bare monoclinic HfO2(001), Ta atom (in C10H30N5Ta; bonded to 5 N, and to O of the surface) of reacted Ta(NMe2)5 (split into C8H24N4Ta (on Hf and O) and C2H6N (on Hf)), coverage 0.95 per nm² | r2SCAN ΔSCF on r2SCAN+rVV10 geometries (remark: not checked against measurements; the surface is metastable, as it has a lower form; includes a rearrangement of the slab; other products may be lower; less sure for a transition metal in a compound) | Ta 4f7/2 core-level shift vs. Ta bonded to 5 N in gas-phase pentakis(dimethylamido)tantalum 1.30 eV | initial-state part of the Ta 4f7/2 shift (relative to Ta bonded to 5 N in gaseous Ta(NMe2)5) 2.23 eV | final-state (screening) part of the Ta 4f7/2 shift (relative to Ta bonded to 5 N in gaseous Ta(NMe2)5) -0.93 eV
bare cubic TaN(100), distorted, surface Ta atom (bonded to 5 N, and to Ge of the adsorbate; 0.6 Å below the adsorbate-free surface's top heavy atom) beside reacted GeCl4 (split into Cl2Ge (on Ta) and 2 × Cl (on Ta)), coverage 0.65 per nm² | r2SCAN ΔSCF on r2SCAN+rVV10 geometries (remark: its lab check passed, but had no case like this; the thin slab distorts; the surface is metastable, as it has a lower form; the slab is probably too thin, so it may be 0.4 eV off; other products may be lower) | XPS chemical shift of Ta 4f7/2 from the substrate component -0.54 eV | Ta 4f7/2 initial-state shift vs. the substrate line -0.66 eV | Ta 4f7/2 XPS shift due to final-state effects, measured from the substrate's own peak 0.12 eV
amorphous Ta2O5 with a surface OH density of 4.7 nm⁻², surface Ta atom (bonded to 5 O, and to O of the adsorbate; 3.7 Å below the adsorbate-free surface's top heavy atom) beside intact adsorbed acetic acid, adsorbed at a surface density of 0.79 × 10¹⁴ per cm² | HSE06 ΔSCF on r2SCAN+rVV10 geometries (remark: its lab check passed, but had no case like this; one small patch, and a learned potential made the glass; the surface is metastable, as it has a lower form; at best metastable, as a reacted form is lower; less sure for a transition metal in a compound) | XPS chemical shift of Ta 4f7/2 from the substrate component -0.17 eV
clean Ta(110) surface, Ta atom (in Cl4Ta; bonded to 4 Cl, and to Ta of the surface) of the adsorbed product of the step TaCl5 → TaCl4* + Cl*, adsorbed at a surface density of 0.81 × 10¹⁴ per cm² | PBEsol ΔSCF on r2SCAN+rVV10 geometries (remark: not checked against measurements; the product may have lower forms; less sure for a transition metal in a compound) | EB(Ta 4f7/2) + Φ(adsorbate-free surface) − EB(Ta 4f7/2 of Ta bonded to 5 Cl in gas-phase TaCl5) -5.33 eV